Ba$_3$ScN$_3$ in P6$_3$/m, hexagonal by r2SCAN meta-GGA -> shear modulus 14 GPa, Young's modulus 38 GPa
Zr$_8$O$_3$N$_2$ in C2/m, monoclinic by r2SCAN meta-GGA -> shear modulus 103 GPa, Young's modulus 260 GPa
Ti3BiTe in P21/m by r2SCAN meta-GGA -> shear modulus 36 GPa, Young's modulus 91 GPa
Cu6SnGe in Pmm2 by r2SCAN meta-GGA -> shear modulus 47 GPa, Young's modulus 125 GPa
HfTi$_2$O$_6$ in C2/m, monoclinic by r2SCAN meta-GGA -> shear modulus 78 GPa, Young's modulus 203 GPa
rubidium tetraperoxotantalate in I$\bar{4}$2m, tetragonal by r2SCAN meta-GGA -> shear modulus 16 GPa, Young's modulus 41 GPa
Nd$_4$As$_3$S in I4/mmm, tetragonal by r²SCAN+rVV10 -> shear modulus 54 GPa, Young's modulus 133 GPa
CaAg2Ga in Pnma by r2SCAN meta-GGA -> shear modulus 23 GPa, Young's modulus 61 GPa
La$_3$ZrSb$_5$ in P6$_3$/mcm, hexagonal by r²SCAN+rVV10 -> shear modulus 38 GPa, Young's modulus 95 GPa
Ho$_6$WO$_{12}$ in R$\bar{3}$, rhombohedral by r2SCAN meta-GGA -> shear modulus 76 GPa, Young's modulus 198 GPa
TaVC$_2$ in R$\bar{3}$m, rhombohedral by r2SCAN meta-GGA -> shear modulus 223 GPa, Young's modulus 533 GPa
SrHgSb in C2/m, monoclinic by r²SCAN+rVV10 -> shear modulus 21 GPa, Young's modulus 54 GPa
Sc2OsGa in P4/mmm by r2SCAN meta-GGA -> shear modulus 72 GPa, Young's modulus 179 GPa
Ru$_5$ZnSi$_4$ in P4/mmm, tetragonal by r2SCAN meta-GGA -> shear modulus 94 GPa, Young's modulus 250 GPa
ZrSiO3 in R-3 by r²SCAN+U+rVV10 -> shear modulus 52 GPa, Young's modulus 135 GPa
strontium chromate(VI) in P2$_1$/c, monoclinic by r2SCAN meta-GGA -> shear modulus 29 GPa, Young's modulus 74 GPa